Computed values

Calculations on a neutral B vacancy (site 1 of 3) in UWB4 (space group Cmmm) (24-atom cell) with GGA-PBEsol yield a density of states within about 0.4 eV of the Fermi level of 0.913 states/eV per atom, a spin polarisation near the Fermi level of 10.87 % and a largest spin moment on one atom of 0.467 μB. With optPBE-vdW, we obtain for CaAgZn4 (space group F-43m) a density of states within about 0.4 eV of the Fermi level of 0.405 states/eV per atom. With MS0, we obtain for the neutral tellurium vacancy (V_Te) in TaPd6Te (space group P4/mmm) (simulation box of 32 atoms) a density of states within about 0.4 eV of the Fermi level of 0.496 states/eV per atom. With r²SCAN, we obtain for TiTaCo4Ni2 (space group Pmm2) (remark: doubtful) a density of states within about 0.4 eV of the Fermi level of 0.506 states/eV per atom, a spin polarisation near the Fermi level of -80.52 % and a largest spin moment on one atom of 1.170 μB. With AM05, we obtain for a copper atom occupying a platinum lattice site (Cu_Pt) (site 3 of 5) in RuPt12Pd3 (space group P4/mmm) (1 in every 24 substituted) a density of states within about 0.4 eV of the Fermi level of 1.428 states/eV per atom. With HSEsol, we obtain for a manganese atom occupying a ruthenium lattice site (Mn_Ru) in BaNiRuGe2 (space group I-4m2) (1 in every 5 substituted) a density of states within about 0.4 eV of the Fermi level of 0.271 states/eV per atom. Calculations on Ge substituting for Cu in La2Cu2O5 (space group Pbam) (1 in 8) with r2SCAN+SOC yield a density of states within about 0.4 eV of the Fermi level of 0.185 states/eV per atom. With HSE, we obtain for a neutral calcium-on-strontium antisite (Ca_Sr) in Sr2CaGa2Ge2 (space group Immm) (simulation box of 35 atoms) a density of states within about 0.4 eV of the Fermi level of 0.240 states/eV per atom.